Calculated properties

crystal & space group & system & functional & result \\
\hline
intermetallic FePtPd & Imm2, orthorhombic & - & LAK & density of states N(E) averaged over approximately E_F ± 0.2 eV 0.497 states/eV per atom; avg. Fermi velocity v_F 5.289 10⁵ m/s; spin polarization near E_F -52.67 %; maximum site-projected spin moment 3.426 μ_B \\
intermetallic MgPbBi2 & P4/mmm, tetragonal & - & optB86b-vdW & density of states N(E) averaged over approximately E_F ± 0.2 eV 0.497 states/eV per atom; avg. Fermi velocity v_F 9.334 10⁵ m/s \\
ordered Hf0.25Zr0.75N & Cmmm, orthorhombic & +1.6% equibiaxial strain in (010) & GGA-PBEsol & density of states N(E) averaged over approximately E_F ± 0.2 eV 0.328 states/eV per atom; ΔE vs. the undeformed cell 11.92 meV/atom; average in-plane normal stress (+ tensile, − compressive) 9.709 GPa \\
TiNb4C2N3 & R-3m, rhombohedral & - & GGA-PBE & density of states N(E) averaged over approximately E_F ± 0.2 eV 0.401 states/eV per atom \\